Calculations on the Ba-Ag-Bi compound Ba2AgBi2 in #12 with r2SCAN+rVV10 yield a wavelength of the reflectance dip of 390 nm and a reflectivity at the dip of 37 %.